DFT results

formula; functional; remark; defect segregation energy, E_seg, from the CuAl2 bulk to the boundary (negative for attraction) [eV]
diffusion of the pair of substitutional P and a vacancy on Cu sites along the Σ5 (310)[001] symmetric tilt grain boundary in θ-CuAl2; r2SCAN meta-GGA; not checked against measurements; -0.66